Simulation summary

compound, system, theory, remark, ¹⁷O QCC (C_Q) [MHz]
underdense amorphous InGaZnO₄ of density 4.75 g/cm³, "O atom (bonded to 2 In and 1 Ga; 3.93 Å from the defect) at an O vacancy holding one H (charge +1; as H on metal; the missing O was bonded to 1 In and 2 Ga; nearest metals In at 2.0 Å, Ga at 2.7 Å, Ga at 2.9 Å, Zn at 3.2 Å and Zn at 3.3 Å)", LAK on r2SCAN geometries, such values missed their lab check; a learned potential made the glass; includes a lasting rearrangement of the glass, 4.96